DFT results

CuRu3(111) surface (Pm-3m, No. 221), 6.5 Å slab
functional: DFT (PBEsol)
net magnetic moment μ: 0.23 μ_B/atom

PbMnCl2I2 (P2/m), sheet, 2 layers
functional: HSE06 hybrid DFT
net magnetic moment μ: 0.83 μ_B/atom

CsMn2P2 (I4/mmm), (101) surface, 3.6 Å film
functional: DFT (PBEsol)
net magnetic moment μ: 1.27 μ_B/atom

bcc Fe (Im-3m), (110) surface, 4.0 Å film
functional: DFT (PBEsol)
net magnetic moment μ: 2.65 μ_B/atom

Th2FeReB8 (Amm2, No. 38)
functional: optB86b-vdW
net magnetic moment μ: 0.14 μ_B/atom

orthorhombic CrI2
functional: PBE+U
net magnetic moment μ: 1.33 μ_B/atom

HfVS4 (P2/m, No. 10), free-standing 2D crystal, 2-layer slab
functional: DFT (PBE)
net magnetic moment μ: 0.17 μ_B/atom

DyAlO3 (R-3c, No. 167)
functional: r2SCAN meta-GGA
net magnetic moment μ: 1.00 μ_B/atom

Fe2GeSi (P21), (001) surface, 13.8 Å film
functional: DFT (PBE)
net magnetic moment μ: 0.69 μ_B/atom

MoCoSi (F-43m), (110) surface, 3.9 Å film
functional: DFT (PBE)
net magnetic moment μ: 0.07 μ_B/atom

FePtNi2(110) surface (Pmmm, No. 47), 8.5 Å slab
functional: r2SCAN meta-GGA
net magnetic moment μ: 1.25 μ_B/atom

TiRuO4 (Cmmm, No. 65)
functional: revPBE
net magnetic moment μ: 0.20 μ_B/atom

TiSe, (100) film, about 10 Å thick, with B for the outermost Se
functional: DFT (PBE)
net magnetic moment μ: 0.09 μ_B/atom

Fe2Co6PdPtNi6 (I-42m, No. 121)
functional: DFT (PBEsol)
net magnetic moment μ: 1.23 μ_B/atom

LaFe2P2, (101) surface slab, roughly 7 angstroms thick, using the ordered phase's crystallographic axes, outermost phosphorus atoms replaced by bismuth
functional: DFT (PBE)
net magnetic moment μ: 0.69 μ_B/atom

CrGe2Se2S (Immm, No. 71)
functional: DFT-LDA
net magnetic moment μ: 0.67 μ_B/atom

CrMnTe2 (P4/mmm, No. 123)
functional: DFT (PBE)
net magnetic moment μ: 2.14 μ_B/atom

D019 WCo3(0001) surface (P63/mmc, No. 194), 4.1 Å slab
functional: AM05
net magnetic moment μ: 0.48 μ_B/atom

CoNi (R-3m), (10-10) surface, 4.9 Å film
functional: DFT (PBEsol)
net magnetic moment μ: 1.27 μ_B/atom

Ni4SiGeO8 (F-43m)
functional: DFT-LDA
remark: doubtful
net magnetic moment μ: 0.57 μ_B/atom

YMnAl, (100) film, about 10 Å thick (on the ordered crystal's own axes), with Pb for the outermost Al
functional: DFT (PBE)
net magnetic moment μ: 0.85 μ_B/atom

TiAlO3 (R3c)
functional: DFT-LDA
net magnetic moment μ: 0.20 μ_B/atom

HfMnGe(10-10) surface (P-62m, No. 189), 17.0 Å slab
functional: r2SCAN meta-GGA
net magnetic moment μ: 0.91 μ_B/atom

MnFeAl2Sn2(001) surface (P-4m2, No. 115), 6.0 Å slab
functional: DFT (PBEsol)
net magnetic moment μ: 0.49 μ_B/atom